| Crystal | Symmetry | System | Functional | Remark | Result |
|---|---|---|---|---|---|
| rhombohedral Ga₂Fe₃ | R3̄m | - | EV93 | - | D(E) averaged from about 0.2 eV below to about 0.2 eV above EF 0.524 states/eV per atom; spin polarization near the Fermi level -31.17 %; largest on-site spin moment 2.146 Bohr magnetons |
| rhombohedral NiBa₃O₄ | R3̄c | Cr replacing Ni, 1 in 4 | HSE06 | - | computed gap between the highest occupied and lowest unoccupied levels 1.411 eV; net magnetic moment of the simulation cell (spin only) 8 Bohr magnetons; largest on-site spin moment 1.709 Bohr magnetons |
| monoclinic SnNiAuIn | C2/m | - | PBEsol | - | formation enthalpy -0.2 eV/atom |
| trigonal Cu₂Mg₂Ca₃P₄ | P3̄m1 | neutral Cu-on-P antisite (7-fold site), 33-atom cell, from the pure elements | r2SCAN | - | defect formation enthalpy ΔHf 4.5 eV |
| trigonal ZnHg₂STe₂ | P3m1 | (112̄0) surface plane, 6.5 Å film | r2SCAN | - | mean nearest-neighbour distance 2.541 Å; separation of the film's two opposite outermost atomic planes 5.135 Å; shortest interatomic distance d_min 2.251 Å |
| Pd6AuAg | P4/mmm | Pt substituting for Pd (next to 4 Ag and 8 Pd), 1 in 24 | HSE06 | - | D(E) averaged from about 0.4 eV below to about 0.4 eV above EF 0.730 states/eV per atom |
| Ca3Mg4Y2 | P-3m1 | (11-20) surface, 11.0 Å film | HSE06 | - | D(E) averaged from about 0.2 eV below to about 0.2 eV above EF 0.883 states/eV per atom |
| orthorhombic Ga₂SeS | Imm2 | sheet, 2 layers | rev-vdW-DF2 | - | E_vac − E_VBM 5.9 eV |
| monoclinic CrLiGe₂O₆ | C2/c | (001) surface plane, 10.2 Å film | PBEsol | - | electron affinity (EA) 5.2 eV |
| orthorhombic pentaniobium trisilicide (Nb₅Si₃) | Fmmm | Mg replacing Nb (11-fold site), 1 in 20 | PBEsol | doubtful | ΔE_sub 1.7 eV |
| tetragonal InPd₈ | I4/mmm | (110) surface plane, 5.9 Å film | r2SCAN | - | mean nearest-neighbour distance 2.767 Å; separation of the film's two opposite outermost atomic planes 3.947 Å; shortest interatomic distance d_min 2.763 Å |
| tetragonal Pt₂HfMgSr | I4̄m2 | (100) surface plane, 8.7 Å film | PBEsol | - | D(E) averaged from about 0.2 eV below to about 0.2 eV above EF 0.762 states/eV per atom |